{"compound": "PtSe", "space_group": "P42/m", "method": "hybrid DFT (HSE06)", "magnetic moment [μ_B/atom]": 0.00}